ordered ScSe0.5S0.5 [P63/mmc] / r²SCAN / n(Sc 3d) per atom summed over filled states: 2.0 / centre of gravity of the occupied Sc 3d states with respect to the Fermi energy: -3.32 eV / n(Se 4p) per atom summed over filled states: 4.8 / centre of gravity of the occupied Se 4p states with respect to the Fermi energy: -4.73 eV / n(S 3p) per atom summed over filled states: 4.7 / centre of gravity of the occupied S 3p states with respect to the Fermi energy: -5.88 eV
MgZr2C [P63/mmc] / r²SCAN / n(Zr 4d) per atom summed over filled states: 3.0 / centre of gravity of the occupied Zr 4d states with respect to the Fermi energy: -2.08 eV / n(C 2p) per atom summed over filled states: 3.3 / centre of gravity of the occupied C 2p states with respect to the Fermi energy: -3.23 eV
KCuMnBr5 [C2/c] / r²SCAN+U+rVV10 / n(Br 4p) per atom summed over filled states: 5.6 / centre of gravity of the occupied Br 4p states with respect to the Fermi energy: -2.31 eV
Cu2AuSi [Pnma] / r²SCAN / n(Cu 3d) per atom summed over filled states: 9.8 / centre of gravity of the occupied Cu 3d states with respect to the Fermi energy: -3.39 eV / n(Au 5d) per atom summed over filled states: 9.6 / centre of gravity of the occupied Au 5d states with respect to the Fermi energy: -5.36 eV / n(Si 3p) per atom summed over filled states: 3.5 / centre of gravity of the occupied Si 3p states with respect to the Fermi energy: -4.46 eV